Formula	Symmetry	System	Functional	Work function [eV]
Ho5Si3C	P63/mcm	(0001) surface	DFT (r2SCAN)	2.5
orthorhombic Y₂Ge₅(103)	Pmmn, no. 59	-	DFT (r2SCAN)	4.2
Heusler SnPd₂Dy(331)	-	-	DFT (r2SCAN)	3.3
orthorhombic Cr₂MoC(011)	Cmcm, no. 63	spin-paired calculation	DFT (r2SCAN)	4.7
A15 Mo₃Ge(110)	-	-	DFT (r2SCAN)	4.6
orthorhombic HfScSi₂(110)	Amm2, no. 38	-	DFT (r2SCAN)	4.1
monoclinic Ir₂La₂Si(100)	C2/c, no. 15	-	DFT (r2SCAN)	2.5
orthorhombic Fe₂ThSiC(131)	Cmcm, no. 63	-	r²SCAN+rVV10	3.6
hexagonal InY₂(112̄0)	P6₃/mmc, no. 194	-	DFT (r2SCAN)	3.4
tetragonal Zr₃Si₂(111)	P4/mbm, no. 127	-	r²SCAN+rVV10	4.1
tetragonal Ag₈Y(411)	I4/mmm, no. 139	-	DFT (r2SCAN)	3.9
MgAu2Ga	P63/mmc	(11-20) surface	DFT (r2SCAN)	4.6
PrNi2Ge2	I4/mmm	(105) surface, no spin	DFT (r2SCAN)	3.7
cubic NiMo₃(210)	Pm3̄n, no. 223	spin-paired calculation	DFT (r2SCAN)	4.5
monoclinic RuZnO₄(101)	P2/c, no. 13	-	DFT (r2SCAN)	6.4
triclinic ordered TiGe₀.₂₅Si₁.₇₅(21̄3)	P1̄, no. 2	-	r²SCAN+rVV10	4.5
tetragonal Ga₂ErSm₂(111)	P4/mbm, no. 127	-	DFT (r2SCAN)	3.5
orthorhombic AuLa₂Si₃(111)	Fmmm, no. 69	-	DFT (r2SCAN)	3.6
tetragonal Co₃Ti₂Zr(102)	P4/mmm, no. 123	-	DFT (r2SCAN)	3.9
tetragonal TaTiN₂(210)	P4/mmm, no. 123	-	DFT (r2SCAN)	3.0
tetragonal LaCa₂GeN(100)	P4/mmm, no. 123	-	DFT (r2SCAN)	1.8
Sc3NiGe3	C2/m	(20-1) surface, no spin	DFT (r2SCAN)	3.2
ScMg5Ga2	Immm	(010) surface	r²SCAN+rVV10	3.3
tetragonal Nb₂Ti₃(110)	I4/mmm, no. 139	-	r²SCAN+rVV10	4.7
triclinic Pd₁₃B₂(101)	P1̄, no. 2	-	RPBE	4.4
Cr7C3	Pnma	(100) surface, no spin	DFT (PBEsol)	4.7
tetragonal Pt₈U(110)	I4/mmm, no. 139	-	DFT (r2SCAN)	5.3
Chevrel phase Mo₆HoSe₈(011̄2)	-	-	DFT (r2SCAN)	5.1
cubic Os₂ZrSc(110)	Fm3̄m, no. 225	-	DFT (r2SCAN)	4.3
LiPdSb	P63/mmc	(0001) surface	DFT (PBEsol)	3.6
orthorhombic Pb₂Pd₃As(100)	Cmc2₁, no. 36	-	DFT (r2SCAN)	4.0
cubic Ga₂Sc₆N(111)	Fm3̄m, no. 225	-	DFT (r2SCAN)	3.8